Formula & Case & Method & Remark & Result \\
\hline
*CF3CHO → *CF3CO + *H on Ir(111) predosed with nitrogen to 3.9 atoms nm⁻² & surface cell area 1.03 nm² & r²SCAN+rVV10//rev-vdW-DF2 & not checked against measurements & ΔEr (each adsorbed species calculated separately) -0.55 eV \\
non-crystalline SiOₓ of composition x = 1.5 (Si44O66 cell) & reaction Si-Si + HCl → Si-Cl + H-Si of one molecule with one Si-Si bond, single reaction site chosen for low ETS, 2.3 Å bond, first shell of attacked Si: 2 O and 2 Si, of leaving Si: 3 O and 1 Si, θ at the leaving atom = 107°, 108° and 116° relative to the bond & PBE0-D3(BJ) on r²SCAN+rVV10 geometries & the same calculation in r2SCAN+rVV10 missed its lab check on reaction energies; the glass is a bond-switching model & reaction energy ΔE referenced to the isolated molecule and the bare glass, negative if favorable -0.12 eV \\
otherwise clean AlAs(110) surface & reaction PHC(CH3)3* → PH* + H* + CH2C(CH3)2(g) (β-hydride elimination; the group's β H atom goes to a surface As atom that is bonded to its site) at two bonded surface atoms (Al-PHC(CH3)3 and As-H), 1.36 nm² surface cell & r²SCAN+rVV10 & not checked against measurements & ΔE_rxn (separated products) 2.86 eV; E_rxn, adsorbed final state, no desorption 2.32 eV; desorption energy of the gas-phase product 0.54 eV \\
reaction AlH3Cl* + NiCl* → AlH2Cl* + NiHCl* on the Al-terminated Ni2Al3(10-11) surface & - & r²SCAN+rVV10//rev-vdW-DF2 & this method puts whole depositions too far uphill & ΔEr (each adsorbed species calculated separately) 0.07 eV \\
dissociation of adsorbed H2O into adsorbed OH and H on CH2CHCH2-precovered Rh(111) (3.0 CH2CHCH2 per nm²) & surface cell area 1.01 nm² & RPBE//rev-vdW-DF2 & not checked against measurements & ΔEr (each adsorbed species calculated separately) 0.41 eV \\
amorphous phase of Zr2Al2O7 & reaction Al-O + HCl → Al-Cl + H-O of one molecule with one Al-O bond, min. found across such bonds & PBE0-D3(BJ) on r²SCAN+rVV10 geometries & the same calculation in r2SCAN+rVV10 missed its lab check on reaction energies; a learned potential made the glass; the search is unsure in glasses with a metal; the attacked bond doesn't fully break & reaction energy ΔE referenced to the isolated molecule and the bare glass, negative if favorable -0.32 eV \\
N2H4* → 2 NH2* on Cl-precovered Mo(321) (7.2 Cl/nm²) & surface cell area 1.11 nm² & RPBE//rev-vdW-DF2 & not checked against measurements & ΔEr (each adsorbed species calculated separately) -2.57 eV \\
elementary step CH3CH(CH2)CH3* + * → CH3C(CH2)CH3* + H* on NiAl(100) with Al termination & - & rev-vdW-DF2 & not checked against measurements & ΔEr (each adsorbed species calculated separately) -0.30 eV \\
reaction HI* → H* + I* on Ru(0001) precovered with 2.5 acac per nm² & 1.59 nm² cell, acac: acetylacetonate & r²SCAN+rVV10//rev-vdW-DF2 & not checked against measurements; an adsorbed state may be short-lived; only a state on top of the layer, and a chemisorbed one may have been missed & ΔEr (each adsorbed species calculated separately) -2.60 eV \\
amorphous Si2N2O surface with 1.7 NH2/nm², 3.4 OH/nm² and 3.4 NH/nm² & etch step (*NH)2(*O)Si(OH) + H2O(g) → (*NH)(*O)Si(OH)2 + *NH2 (H2O breaking the Si-N back bond, with a neighbouring group of the surface as the proton's relay), cleavage of the 1.73 Å bond of the Si initially coordinated by O at 1.62 and 1.66 Å and N at 1.70 and 1.73 Å, cell area 1.18 nm² & r²SCAN+rVV10 & not checked against measurements; its edge-sharing tetrahedra may be unusually reactive; one patch of a glass that a learned potential made; one site of one small amorphous model; the surface is metastable, as it has a lower form & relative energy of the product (separated reactants = 0) -0.88 eV \\
loss of the acetylacetonate ligand from Al(acac)(CH3)2* giving Al(CH3)2* + acac* on Ni(111) & acac: acetylacetonate & optB88-vdW//rev-vdW-DF2 & this method puts whole depositions too far uphill; a pose with a barely broken bond is lower & ΔEr (each adsorbed species calculated separately) 0.84 eV \\
bond scission in CHCC* to give CH* and C2* on the N-terminated ε-TaN(10-11) slab & - & rev-vdW-DF2 & not checked against measurements & ΔEr (each adsorbed species calculated separately) -0.74 eV \\
amorphous ZnSnO3 & reaction Sn-O + H2 → Sn-H + H-O of one molecule with one Sn-O bond, lowest found in a search over such bonds & r²SCAN on r²SCAN+rVV10 geometries & the same calculation in r2SCAN+rVV10 missed its lab check on reaction energies; a learned potential made the glass; the search is unsure in glasses with a metal; reducing the cations instead may be far more favourable; the attacked bond doesn't fully break & reaction energy ΔE referenced to the isolated molecule and the bare glass, negative if favorable 0.17 eV \\
loss of one H atom from adsorbed CH3COH to the Pt(111) surface, leaving CH3CO* and H* & - & RPBE//rev-vdW-DF2 & not checked against measurements & ΔEr (each adsorbed species calculated separately) -0.03 eV \\
decomposition CH3NH* → CH3* + NH* on MoSi2(110) (tetragonal, Mo/Si-terminated) & - & optB88-vdW//rev-vdW-DF2 & not checked against measurements & ΔEr (each adsorbed species calculated separately) -0.53 eV \\
α-cristobalite SiO2(101) with 4.9 single silanols per nm² & reaction O-Mn(EtCp)* + NH3 → O-Mn(NH2)* + EtCpH (co-reactant's ligand exchange; following O-H* + Mn(EtCp)2 → O-Mn(EtCp)* + EtCpH; the grafted Mn is bonded to one O and one OH of the surface), 1.63 nm² cell & HSE06-D3(BJ)//r²SCAN+rVV10 & not checked against measurements; other bonds change too & overall reaction energy, from separated reactants to separated products -0.08 eV; ΔE_rxn from the separated reactants to the adsorbed products, prior to desorption -0.99 eV; desorption energy of the gas-phase product 0.91 eV \\